DFT results

Calculations on VPd2 (space group Immm) with r2SCAN yield a lowest optical phonon at the zone centre (negative if imaginary) of 137.4 cm⁻¹. With MACE-MPA-0 (machine-learned potential), we obtain for Li2KCsO2 (space group Cm, #8) a bulk modulus of 27 GPa.